r2SCAN predicts that Ca(Sr) in SrPtAs (space group #194) (x_Ca = 12.5%) (remark: doubtful) has a DOS near EF (about ±0.4 eV) of 0.495 states/eV per atom.
PBE gives Ti2TaVO8 (space group #1) a DOS near EF (about ±0.4 eV) of 0.342 states/eV per atom, a spin polarisation in the vicinity of the Fermi level of 83.47 %, a maximum spin magnetic moment on a single atom of 1.323 μB and an alloy formation enthalpy from the Pc parent compounds TiVO4 and TiTaO4 of -42.26 meV/atom.